First-principles data

Calculations on tricarbonyl(trimethylenemethane)ruthenium adsorbed on a full inhibitor layer of butyl(dimethylamino)dimethylsilane (bound by SiMe2(nBu)(NMe2) → SiC8H20N* + ½ H2; 1.9 per nm²), less one molecule per cell, on Ru(0001) (clean surface) (1.57 nm² cell) with r2SCAN+rVV10 yield a shortest distance from the molecule's Ru to the surface's Ru of 2.69 Å, a shortest distance from the molecule's C to the surface's Ru of 1.90 Å, a height of the precursor's Ru above the undisturbed layer's top heavy atom of -4.7 Å and a net Bader charge of the adsorbed molecule of -1.13 e.